DFT results

When Cu_Ag (site 1 of 3) in ordered BaAg2Ga1.5Al0.5 [C222] (1 in every 12 substituted) is calculated with HSE06 hybrid DFT (remark: doubtful: the cells may differ in a second way, such as a distortion that only some of them made, so their differences needn't come from the stated change), the substitution energy is 0.04 eV.
We ran HSE06 hybrid DFT on the (110) LaPdIn4 surface [Cmcm] (8.8 Å thick) (remark: doubtful: it includes the strain energy of another functional's geometry) and found that its surface energy is 0.96 J/m2.
When the (110) TiPt surface [P4/mmm] (13.8 Å thick) is calculated with PET-MAD-S 1.6 (machine-learned potential), the surface energy is 2.18 J/m2.
We ran DFT (PBEsol) on Cs3Ag3As2 [R-3m] and found that its shear modulus (Hill average) is 8.21 GPa, its Young's modulus (Hill average) is 21.90 GPa, its elastic constant C11 is 33.79 GPa, its elastic constant C12 is 11.85 GPa, its elastic constant C13 is 16.95 GPa and its elastic constant C33 is 41.17 GPa.